Calculated properties

Task: estimate the rev-vdW-DF2 result for an ordered monolayer of the carboxylic acid C7H5F9O2 (R-COOH → RCOO* + ½ H2, R = 1H,1H,2H,2H-perfluorohexyl) on clean Cu(111) (molecular coverage 2.6 nm⁻², 1 per periodic cell).
Answer: total number of gauche linkages in the tails 0 per cell, number of adsorbate–surface bonds averaged over the molecules 2 per molecule and average O–Cu bond length (molecule–surface) 2.00 angstrom

Task: estimate the rev-vdW-DF2 result for an ordered monolayer of the phosphonic acid C11H25O3P (R-PO(OH)2 → RPO3H* + ½ H2, R = undecyl) on clean W(110) (molecular coverage 3.54 nm⁻², 1 per periodic cell).
Answer: total number of gauche linkages in the tails 0 per cell, number of adsorbate–surface bonds averaged over the molecules 2 per molecule and average O–W bond length (molecule–surface) 2.14 angstrom

Task: estimate the rev-vdW-DF2 result for an ordered monolayer of the phosphonic acid C10H6F17O3P (R-PO(OH)2 → RPO3H* + H*, R = 1H,1H,2H,2H-perfluorodecyl, H* on a surface anion) on bare m-HfO₂(001) surface (molecular coverage 2.53 nm⁻², 2 per periodic cell) (remark: protons moved, so the layer isn't quite the equation's product; includes a rearrangement of the surface).
Answer: total number of gauche linkages in the tails 0 per cell, number of adsorbate–surface bonds averaged over the molecules 4 per molecule and average O–Hf bond length (molecule–surface) 2.25 angstrom

Q: What does rev-vdW-DF2 give for an ordered monolayer of the phosphonic acid C12H27O3P (R-PO(OH)2 → RPO3H* + H*, R = dodecyl, H* on a surface anion) on bare rutile TiO2(110) (molecular coverage 5.23 nm⁻², 2 per periodic cell) (remark: sensitive to the slab's thickness; not every molecule is bonded to the surface; protons moved, so the layer isn't quite the equation's product)?
A: The total number of gauche linkages in the tails is 0 per cell, the number of adsorbate–surface bonds averaged over the molecules is 1 per molecule and the average O–Ti bond length (molecule–surface) is 2.07 angstrom.

Task: estimate the rev-vdW-DF2 result for an ordered monolayer of the carboxylic acid C13H26O2 (R-COOH → RCOO* + ½ H2, R = dodecyl) on bare Mo(110) (4.77 molecules per nm², 1 per cell) (remark: a carboxylate has bent over, and binds through its carbon too).
Answer: total number of gauche linkages in the tails 0 per cell, number of adsorbate–surface bonds averaged over the molecules 6 per molecule, average O–Mo bond length (molecule–surface) 2.17 angstrom and average C–Mo bond length (molecule–surface) 2.45 angstrom

Task: estimate the rev-vdW-DF2 result for an ordered monolayer of the alcohol C12H26O (R-OH → RO* + H*, R = dodecyl, H* on a surface anion) on clean alpha-Al₂O₃ (0001) (molecular coverage 3.41 nm⁻², 2 per periodic cell).
Answer: total number of gauche linkages in the tails 0 per cell, number of adsorbate–surface bonds averaged over the molecules 1 per molecule and average O–Al bond length (molecule–surface) 1.72 angstrom